crystal	symmetry	system	functional	result	expt.
fluorite-type SrCl2	Fm-3m	-1.6% uniaxial strain parallel to [110]	HSE06+D3	mass density 3.121 g/cc; mean nearest-neighbour (NN) spacing 2.997 Å; min. Cl–1NN distance 2.997 Å; maximum first-shell Cl–neighbour separation r_max 3.032 Å; average transverse strain 0.595 %	unstrained SrCl2 (cubic, Fm-3m): density 3.052 g/cm³ (298 K)
Sc3RuLiAg	I4/mmm	-	DFT-HSE06	formation energy -0.39 eV per atom	-